Simulation summary

## Be4IBrF6 (Cm)
r²SCAN results
static dielectric constant ε_0 in the Fröhlich polaron model: 4.0